Simulation summary

N vacancy near the pseudomorphic Al0.5Ga0.5N/GaN(0001) interface, N-polar (000-1) GaN/Al0.5Ga0.5N interface 2, 4.1 Å into the Al0.5Ga0.5N, site with 2 Al and 2 Ga bonds; hybrid DFT (HSE06) (remark: one site in one model; this method missed its lab check); E(+1/0) − EV, with EV of Al0.5Ga0.5N: 3.54 eV; (+1/0) charge transition level below the CBM of Al0.5Ga0.5N: 0.61 eV